1. LiZr2NiIn (Cmmm), -1% biaxial strain in the (001) plane: LDA volume 17 Å³/atom
2. Sr2SnTiO6 (Pmm2): PW91 volume 13 Å³/atom
3. MoZrTaSe6, two-dimensional crystal: HSE06 (remark: doubtful: this k-mesh is coarse for a metal) work function 5.3 eV
4. orthorhombic Pd3Nb2Se8 (Pbam): r2SCAN volume 23 Å³/atom
5. MnBiSbTe4, two-dimensional crystal: PBE largest spin moment on one atom 4.194 μB
6. tetragonal Sc2Ni2Sn (P4/mbm), uniaxial strain ∥ [001]: +1.5%, transverse dimensions constant: PBE density of states within about 0.2 eV of the Fermi level 0.725 states/eV per atom, energy relative to the unstrained cell 1.464 meV/atom, uniaxial stress, positive in tension 1.917 GPa
7. RuGe2 (Cmce): r2SCAN volume 16 Å³/atom
8. monoclinic NaLaZr2O6 (Cm): MACE-MPA-0 (machine-learned potential) volume 15 Å³/atom
9. TaVO4 (P-421m), spins ferromagnetic: PBEsol formation energy -2.7 eV/atom
10. rhombohedral Sr3VMn2O9 (R-3m): PBE+U volume 13 Å³/atom
11. tetragonal CeHfN2 (P4/mmm): PET-OMat-S (machine-learned potential) elastic constant C44 102.3 GPa, Poisson's ratio (Hill average) 0.278, longitudinal speed of sound in a polycrystal 5.637 km/s, transverse speed of sound in a polycrystal 3.127 km/s, elastic Debye temperature 432.4 K
12. HfS2, two-dimensional crystal: HSE06 theoretical band gap 2.1 eV